DFT results

| compound | symmetry | case | functional | p-projected spin magnetization within the atom's PAW sphere [electrons] |
|---|---|---|---|---|
| alpha-quartz SiO2 | P3221 | Hf on Si's site next to interstitial O, charge -1, spin 1/2, about C1 symmetry, nucleus: O with 1 Si at 1.68 Å and 1 Hf at 2.05 Å, part of the defect, 2.05 Å from the atom with the most spin | HSE06 | 0.382 |